According to r2SCAN with spin–orbit coupling, monoclinic K5IO6 (C2/m) has a r2SCAN gap with SOC of 2.45 eV. At the r2SCAN level, RhIrPt2 (P4/nmm) shows a mean ε2 over 800–2500 nm (interband only, no Drude term) of 91.